compound & space group & system & theory & remark & result \\
\hline
Co2PtCu4 & R3m & -3.6% biaxial strain in the (0001) plane & MACE-MPA-0 (machine-learned potential) & - & E_strain 40.04 meV/atom; mean in-plane stress (negative in compression) -15.61 GPa \\
Mg2SSe & P-4m2 & +1% uniaxial strain along [110] & WC & - & E_strain 0.179 meV/atom; stress along the uniaxial loading direction (positive for tension) 0.267 GPa \\
SnGeSi2O8 & C2 & -1% biaxial strain in the (010) plane & PBE & - & E_strain 0.674 meV/atom; mean in-plane stress (negative in compression) -0.391 GPa \\
orthorhombic Al8Cu3Ir & C222 & (001)-plane biaxial strain: +3% & r²SCAN & doubtful & E_strain 15.57 meV/atom \\
Bi2SbTe3 & P3m1 & +2% biaxial strain in the (0001) plane & PBE+D3(BJ) & - & E_strain 5.226 meV/atom; mean in-plane stress (negative in compression) 1.256 GPa \\
C15b Ni5Zr & - & (111)-plane biaxial strain: -2.4% & EAM (force field) & - & E_strain 12.39 meV/atom; mean in-plane stress (negative in compression) -7.140 GPa \\
orthorhombic Sn3HfO8 & Pmmm & [100]–[001] shear strain: +0.75% & PET-MAD-S 1.6 (machine-learned potential) & - & E_strain 0.176 meV/atom; σ_shear 0.672 GPa \\
trigonal MoNbN2 & P-3m1 & -3% strain along [0001], no Poisson relaxation & PET-OMAD-S (machine-learned potential) & - & E_strain 21.89 meV/atom; stress along the uniaxial loading direction (positive for tension) -23.40 GPa \\
Ga-II & I-43d & -1.5% strain applied along the [110] axis & PBE & doubtful & E_strain -0.165 meV/atom \\
4H-Ge & P63/mmc & -3% biaxial strain in the (10-10) plane & PET-MAD-S 1.6 (machine-learned potential) & - & E_strain 17.01 meV/atom; mean in-plane stress (negative in compression) -4.247 GPa \\
trigonal AlGa5N6 & P3m1 & (0001)-plane biaxial strain: +1.2% & PBEsol & - & E_strain 4.152 meV/atom; mean in-plane stress (negative in compression) 4.988 GPa \\
ilmenite SnCdO3 & - & (0001)-plane biaxial strain: -0.5% & PBEsol & - & E_strain 0.670 meV/atom; mean in-plane stress (negative in compression) -1.473 GPa \\
trigonal SnSi4C5 & P3m1 & (11-20)-plane biaxial strain: +1% & PBE & - & E_strain 3.326 meV/atom; mean in-plane stress (negative in compression) 4.560 GPa \\
orthorhombic Pb2MgS2Se & Imm2 & (001)-plane biaxial strain: -1.5% & PET-OMat-S (machine-learned potential) & - & E_strain 3.453 meV/atom; mean in-plane stress (negative in compression) -1.492 GPa \\
monoclinic Ge2Si3 & C2/m & (001)-plane biaxial strain: +1.2% & PET-OMAD-S (machine-learned potential) & - & E_strain 2.531 meV/atom; mean in-plane stress (negative in compression) 1.592 GPa \\
C-type Y2O3 & - & (001) plane strained biaxially by -1.5%, remaining dimensions unchanged & PET-OMat-S+D3(BJ) (machine-learned potential) & - & E_strain 6.899 meV/atom; mean in-plane stress (negative in compression) -5.114 GPa \\
trigonal LiBSe2 & P3m1 & (0001)-plane biaxial strain: -1.5% & revPBE+D3(BJ) & - & E_strain 3.828 meV/atom; mean in-plane stress (negative in compression) -2.418 GPa \\
α-GeTe & - & (11-20)-plane biaxial strain: -1.5% & PBEsol & - & E_strain 4.078 meV/atom; mean in-plane stress (negative in compression) -1.651 GPa \\
Ga2S3 & R-3c & +3.6% biaxial strain in the (0001) plane, other dimensions held & PBE & - & E_strain 27.86 meV/atom; mean in-plane stress (negative in compression) 6.282 GPa \\
γ-CuTi-type AgTi & - & (110) plane strained biaxially by +1.6%, remaining dimensions unchanged & EAM (force field) & - & E_strain 5.297 meV/atom; mean in-plane stress (negative in compression) 2.822 GPa \\
orthorhombic SnGeO4 & Cmmm & +3% strain applied along the [001] axis & rigid-ion Morse (force field) & - & E_strain 10.35 meV/atom; stress along the uniaxial loading direction (positive for tension) 10.21 GPa \\
InCuP2Se6 & - & two-dimensional crystal, +2% uniaxial strain along the shortest lattice vector, other dimensions fixed & PBEsol & - & E_strain 2.283 meV/atom; in-plane uniaxial stress (+ tensile, − compressive) 1.059 N/m \\
TiTa7Al2C6 & P3m1 & -1% biaxial strain in the (0001) plane & PET-OMAD-S (machine-learned potential) & - & E_strain 3.200 meV/atom; mean in-plane stress (negative in compression) -4.175 GPa \\
rhombohedral NiFeBi2O6 & R3 & +1.5% strain applied along the [0001] axis & SevenNet-l3i5 (machine-learned potential) & - & E_strain 0.452 meV/atom; stress along the uniaxial loading direction (positive for tension) 0.776 GPa \\
MoWO6 & - & two-dimensional crystal, biaxial strain ε∥ = -1.5% & PET-MAD-S 1.6 (machine-learned potential) & - & E_strain 6.961 meV/atom; mean in-plane 2D stress (positive = tensile) -4.337 N/m \\
orthorhombic Al4PAs2Sb & Pmm2 & +1% strain along [001], no Poisson relaxation & GFN1-xTB (tight binding) & - & E_strain 0.674 meV/atom; stress along the uniaxial loading direction (positive for tension) 0.921 GPa \\
In2GaAlO6 & Cm & +1.5% uniaxial strain along [010] & MACE-MPA-0 (machine-learned potential) & - & E_strain 1.491 meV/atom; stress along the uniaxial loading direction (positive for tension) 2.567 GPa \\
trigonal YLa5O9 & P3m1 & (11-20)-plane biaxial strain: +0.75% & PBE & - & E_strain 0.743 meV/atom; mean in-plane stress (negative in compression) 1.039 GPa \\
Sb2STe2 & - & sheet, +0.75% biaxial strain in its plane & PET-OMat-S+D3(BJ) (machine-learned potential) & - & E_strain 0.724 meV/atom; mean in-plane 2D stress (positive = tensile) 0.511 N/m \\
Ge2SiN4 & P21/m & -1% uniaxial strain along [100] & SevenNet-l3i5 (machine-learned potential) & - & E_strain 0.756 meV/atom; stress along the uniaxial loading direction (positive for tension) -1.994 GPa \\
FePdNiPt & P4/mmm & -1.2% biaxial strain in the (001) plane & MACE-MPA-0 (machine-learned potential) & - & E_strain 3.201 meV/atom; mean in-plane stress (negative in compression) -3.189 GPa \\
tetragonal SnPbBa2O6 & P4/mmm & -1% strain applied along the [110] axis & PET-OMAD-S (machine-learned potential) & - & E_strain 1.040 meV/atom; stress along the uniaxial loading direction (positive for tension) -2.272 GPa \\